DFT results

crystal	case	method	remark	result
α-cristobalite SiO2(101) with 4.9 single silanols per nm²	etch step (*O)3Si(SH) + H2O(g) → (*O)2Si(OH)(SH) + *OH (H2O breaking the Si-O back bond), 1.63 nm² cell	transition-state theory on RPBE//r²SCAN+rVV10	r2SCAN+rVV10 missed its lab check on barriers	log10 of the rate constant in s⁻¹ for reaction from the adsorbed state at 25 °C -21.9; log10 of the rate constant in s⁻¹ for reaction from the adsorbed state at 250 °C -7.3; log10 of the rate constant in s⁻¹ for reaction from the adsorbed state at 600 °C 0.5
β-Si3N4(0001) with 6.0 NH2 and 6.0 NH per nm²	reaction N-WCl4* + N2H4 → N-WCl3(NHNH2)* + HCl (co-reactant's ligand exchange; following N-H* + WCl5 → N-WCl4* + HCl; the grafted W is bonded to one N of the surface; one surface proton has also moved), 1.50 nm² cell	transition-state theory on RPBE//r²SCAN+rVV10	r2SCAN+rVV10 missed its lab check on barriers; a lower path may exist; this method's largest rise lies between other states	log10 of the rate constant in s⁻¹ from the adsorbed state at 400 °C 6.6